Simulation summary

compound	case	theory	remark	result
near-interface oxygen vacancy at SiO2/4H-SiC(11-20)	0.0 Å into the amorphous SiO2 from interface 1, total charge 0, reaction: Si-Si + H2O → Si-OH + H-Si	HSE06 + transition-state theory with a kT/h prefactor	one path at one site in one model; an end point may not be fully relaxed; may include a change elsewhere in the stack; the path dips below its start; not checked against measurements	log10 of the zero-point-corrected forward rate per second (at 125 °C) -0.1; log10 of the zero-point-corrected forward rate per second (at 400 °C) 5.4
trivalent silicon defect bonded to three oxygen atoms near the SiO2/Si(001) interface in model 3	3.6 Å into the amorphous SiO2 from interface 2, total charge 0, reaction: Si• + H2 → Si-H + H	r2SCAN+rVV10 + transition-state theory with a kT/h prefactor	one path at one site in one model; the same calculation in HSE06 missed its lab check	log10 of the zero-point-corrected forward rate per second (at 125 °C) 8.5; log10 of the zero-point-corrected forward rate per second (at 400 °C) 10.5
oxygen vacancy (V_O) close to the interface between amorphous SiO2 and amorphous InGaZnO4 (model 2)	1.2 Å into the amorphous InGaZnO4 from interface 1, total charge 0, reaction: the O vacancy + H2 → 2 H on its cations	HISS + transition-state theory with a kT/h prefactor	one path at one site in one model; an end point may not be fully relaxed; not checked against measurements	log10 of the zero-point-corrected forward rate per second (at 125 °C) -1.6; log10 of the zero-point-corrected forward rate per second (at 400 °C) 4.5
an O vacancy near the interface of amorphous HfO2 on amorphous In2O3	0.0 Å into the amorphous HfO2 from interface 1, total charge +2, reaction: H in the O vacancy + H on a nearby anion → the vacancy + H2	r2SCAN + transition-state theory with a kT/h prefactor	one path at one site in one model; an end point may not be fully relaxed; may include a change elsewhere in the stack; the start differs between HSE06 and r2SCAN; not checked against measurements	log10 of the zero-point-corrected forward rate per second (at 125 °C) 4.5; log10 of the zero-point-corrected forward rate per second (at 400 °C) 8.2
regular network O atom close to the interface of amorphous HfO2 on amorphous In3GaZn2O8	0.1 Å into the amorphous HfO2 from interface 2, total charge +1, reaction: O-H → H on another O, sought towards the channel's middle	HISS + transition-state theory with a kT/h prefactor	one path at one site in one model; an end point may not be fully relaxed; may include a change elsewhere in the stack; not checked against measurements	log10 of the zero-point-corrected forward rate per second (at 125 °C) 10.1; log10 of the zero-point-corrected forward rate per second (at 400 °C) 11.5; log10 of the zero-point-corrected reverse rate per second (at 125 °C) 2.1; log10 of the zero-point-corrected reverse rate per second (at 400 °C) 6.7
SiO2 layer on Si0.75Ge0.25(001) strained to match silicon in-plane	Si dangling bond (backed by two Si and one Ge, a centre of the Pb family) near the interface, 0.9 Å into the Si0.75Ge0.25 from interface 1, total charge 0, reaction: Si-Cl + H2O → Si-OH + HCl	r2SCAN + transition-state theory with a kT/h prefactor	one path at one site in one model; not checked against measurements	log10 of the zero-point-corrected forward rate per second (at 125 °C) 4.8; log10 of the zero-point-corrected forward rate per second (at 400 °C) 8.4; log10 of the zero-point-corrected reverse rate per second (at 125 °C) 9.3; log10 of the zero-point-corrected reverse rate per second (at 400 °C) 11.0
near-interfacial V_O in an amorphous Al2O3/In3GaZn2O8 bilayer, both layers amorphous	1.3 Å into the amorphous In3GaZn2O8 from interface 1, total charge +1, reaction: H in the O vacancy → the vacancy + H on a nearby anion	HISS + transition-state theory with a kT/h prefactor	one path at one site in one model; not checked against measurements	log10 of the zero-point-corrected forward rate per second (at 125 °C) -6.4; log10 of the zero-point-corrected forward rate per second (at 400 °C) 1.7; log10 of the zero-point-corrected reverse rate per second (at 125 °C) 0.8; log10 of the zero-point-corrected reverse rate per second (at 400 °C) 6.0
regular network O atom close to the interface of amorphous HfO2 on amorphous InGaZn4O7	3.1 Å into the amorphous HfO2 from interface 2, total charge +1, reaction: O-H → H on another O, sought towards the channel's middle	HSE06 + transition-state theory with a kT/h prefactor	one path at one site in one model; not checked against measurements	log10 of the zero-point-corrected forward rate per second (at 125 °C) 8.6; log10 of the zero-point-corrected forward rate per second (at 400 °C) 10.6
threefold-coordinated Si atom bonded to two Ge and one Si close to the interface between a HfO2/SiO2 bilayer and Si0.75Ge0.25(001) epitaxially strained to Si	0.6 Å into the Si0.75Ge0.25 from interface 4, the lower (001) face of Si0.75Ge0.25 against SiO2, total charge 0, reaction: Si• + H2O → Si-OH + H	r2SCAN + transition-state theory with a kT/h prefactor	one path at one site in one model; the released atom ends up bonded, not free; may include a change elsewhere in the stack; not checked against measurements	log10 of the zero-point-corrected forward rate per second (at 125 °C) 1.5; log10 of the zero-point-corrected forward rate per second (at 400 °C) 6.4; log10 of the zero-point-corrected reverse rate per second (at 125 °C) -1.2; log10 of the zero-point-corrected reverse rate per second (at 400 °C) 4.8
Ge dangling bond back-bonded to three O atoms near the GeO2/Ge(001) interface	3.7 Å into the amorphous GeO2 from interface 2, total charge 0, reaction: Ge-H + H′2 → Ge-H′ + HH′	r2SCAN+rVV10 + transition-state theory with a kT/h prefactor	one path at one site in one model; not checked against measurements	log10 of the zero-point-corrected forward rate per second (at 125 °C) -27.0; log10 of the zero-point-corrected forward rate per second (at 400 °C) -10.5
O vacancy near the interface of HfO2/SiO2 on the (110) surface of Si	1.9 Å into the amorphous SiO2 from interface 1, the upper (110) face of Si against SiO2, total charge 0, reaction: Si-Si + H2 → Si-H + H-Si	r2SCAN + transition-state theory with a kT/h prefactor	one path at one site in one model; not checked against measurements	log10 of the zero-point-corrected forward rate per second (at 125 °C) -7.9; log10 of the zero-point-corrected forward rate per second (at 400 °C) 0.9; log10 of the zero-point-corrected reverse rate per second (at 125 °C) -13.5; log10 of the zero-point-corrected reverse rate per second (at 400 °C) -2.5
near-interfacial V_O in an amorphous HfO2/SiO2 bilayer, both layers amorphous	1.2 Å into the amorphous HfO2 from interface 1, total charge +2, reaction: H in the O vacancy + H on a nearby anion → the vacancy + H2	HSE06 + transition-state theory with a kT/h prefactor	one path at one site in one model; an end point may not be fully relaxed; may include a change elsewhere in the stack; the reactants have a lower arrangement; not checked against measurements	log10 of the zero-point-corrected forward rate per second (at 125 °C) 5.4; log10 of the zero-point-corrected forward rate per second (at 400 °C) 8.7
near-interfacial V_O in an amorphous HfO2/Al2O3 bilayer, both layers amorphous	1.9 Å into the amorphous HfO2 from interface 1, total charge +1, reaction: H in the O vacancy → the vacancy + H on a nearby anion	r2SCAN + transition-state theory with a kT/h prefactor	one path at one site in one model; not checked against measurements	log10 of the zero-point-corrected forward rate per second (at 125 °C) -28.3; log10 of the zero-point-corrected forward rate per second (at 400 °C) -11.3; log10 of the zero-point-corrected reverse rate per second (at 125 °C) 9.9; log10 of the zero-point-corrected reverse rate per second (at 400 °C) 11.4
Ge dangling bond with three Ge back-bonds in the near-interface region of Ge(001) covered by Al2O3	0.7 Å into the Ge from interface 1, the upper (001) face of Ge against Al2O3, total charge 0, reaction: Ge-H → bare Ge + H in a nearby bond	HISS + transition-state theory with a kT/h prefactor	one path at one site in one model; the bonds that change differ from those named; may include a change elsewhere in the stack; more than one step, with one saddle converged; not checked against measurements	log10 of the zero-point-corrected forward rate per second (at 125 °C) -6.6; log10 of the zero-point-corrected forward rate per second (at 400 °C) 1.6; log10 of the zero-point-corrected reverse rate per second (at 125 °C) 7.3; log10 of the zero-point-corrected reverse rate per second (at 400 °C) 9.8
a regular O atom near the interface of amorphous HfO2 on amorphous InGaZnO4	5.7 Å into the amorphous HfO2 from interface 1, total charge +1, reaction: O-H → H on another O, sought towards the channel's middle	r2SCAN + transition-state theory with a kT/h prefactor	one path at one site in one model; an end point may not be fully relaxed; not checked against measurements	log10 of the zero-point-corrected forward rate per second (at 125 °C) 6.8; log10 of the zero-point-corrected forward rate per second (at 400 °C) 9.5; log10 of the zero-point-corrected reverse rate per second (at 125 °C) 9.8; log10 of the zero-point-corrected reverse rate per second (at 400 °C) 11.3
a regular O atom near the interface of amorphous Al2O3 on amorphous InGa3Zn2O8	1.2 Å into the amorphous Al2O3 from interface 1, total charge +1, reaction: O-H → H on another O, sought towards the channel's middle	HSE06 + transition-state theory with a kT/h prefactor	one path at one site in one model; the reactants have a lower arrangement; not checked against measurements	log10 of the zero-point-corrected forward rate per second (at 125 °C) 8.8; log10 of the zero-point-corrected forward rate per second (at 400 °C) 10.7
an As dangling bond (backed by one As, one Ga and one In) near the interface of Al2O3 on As-terminated In0.5Ga0.5As(001)	1.4 Å into the In0.5Ga0.5As from interface 2, the lower As-terminated (001) face of In0.5Ga0.5As against Al2O3, total charge 0, reaction: among the atoms of As• + HF, a step that breaks As-H and forms As-H	HSE06 + transition-state theory with a kT/h prefactor	one path at one site in one model; a more direct path may be much lower; the dangling bond's spin starts on another atom; more than one step, with one saddle converged; not checked against measurements	log10 of the zero-point-corrected forward rate per second (at 125 °C) -12.9; log10 of the zero-point-corrected forward rate per second (at 400 °C) -2.1
an O vacancy near the interface of amorphous Al2O3 on amorphous InGaZn4O7	0.2 Å into the amorphous Al2O3 from interface 1, total charge +2, reaction: H in the O vacancy + H on a nearby anion → the vacancy + H2	HISS + transition-state theory with a kT/h prefactor	one path at one site in one model; not checked against measurements	log10 of the zero-point-corrected forward rate per second (at 125 °C) -8.9; log10 of the zero-point-corrected forward rate per second (at 400 °C) 0.3; log10 of the zero-point-corrected reverse rate per second (at 125 °C) 8.8; log10 of the zero-point-corrected reverse rate per second (at 400 °C) 10.7
N dangling bond bonded to three Ga, close to the interface of Si3N4 on polar GaN faces	0.8 Å into the GaN from interface 2, the N face, (000-1), of GaN against Si3N4, total charge 0, reaction: N• + H2 → N-H + H	HISS + transition-state theory with a kT/h prefactor	one path at one site in one model; the released atom ends up bonded, not free; the reactants have a lower arrangement; not checked against measurements	log10 of the zero-point-corrected forward rate per second (at 125 °C) 9.8; log10 of the zero-point-corrected forward rate per second (at 400 °C) 11.3
regular Al-O bond near the interface of Al2O3 on Ga-terminated GaAs(001)	1.2 Å into the amorphous Al2O3 from interface 1, the upper cation-terminated (001) face of GaAs against Al2O3, total charge 0, reaction: Al-O + H2O → Al-OH + H-O	HISS + transition-state theory with a kT/h prefactor	one path at one site in one model; not checked against measurements	log10 of the zero-point-corrected forward rate per second (at 125 °C) 0.9; log10 of the zero-point-corrected forward rate per second (at 400 °C) 6.0
silicon dangling bond back-bonded to three nitrogen atoms near the interface of Si3N4 on polar Al0.25Ga0.75N faces	1.0 Å into the amorphous Si3N4 from interface 2, the N face, (000-1), of Al0.25Ga0.75N against Si3N4, total charge 0, reaction: among the atoms of Si• + HCl, a step that breaks N-Si and Si-H and forms N-H and Si-Cl	RPBE + transition-state theory with a kT/h prefactor	one path at one site in one model; a more direct path may be much lower; not checked against measurements	log10 of the zero-point-corrected forward rate per second (at 125 °C) -1.2; log10 of the zero-point-corrected forward rate per second (at 400 °C) 4.8
Si(001) surface covered with Si2N2O	Si dangling bond (backed by three Si, a centre of the Pb family) near the interface, 0.8 Å into the Si from interface 1, total charge 0, reaction: Si-H → bare Si + H in a nearby bond	HISS + transition-state theory with a kT/h prefactor	one path at one site in one model; the same calculation in HSE06 missed its lab check	log10 of the zero-point-corrected forward rate per second (at 125 °C) -23.4; log10 of the zero-point-corrected forward rate per second (at 400 °C) -8.3; log10 of the zero-point-corrected reverse rate per second (at 125 °C) 1.3; log10 of the zero-point-corrected reverse rate per second (at 400 °C) 6.3
regular Hf-O bond near the a-HfO2/a-InGa3Zn2O8 interface	1.6 Å into the amorphous HfO2 from interface 2, total charge 0, reaction: Hf-O + H2 → Hf-H + H-O	HISS + transition-state theory with a kT/h prefactor	one path at one site in one model; not checked against measurements	log10 of the zero-point-corrected forward rate per second (at 125 °C) 1.6; log10 of the zero-point-corrected forward rate per second (at 400 °C) 6.4; log10 of the zero-point-corrected reverse rate per second (at 125 °C) 9.2; log10 of the zero-point-corrected reverse rate per second (at 400 °C) 11.0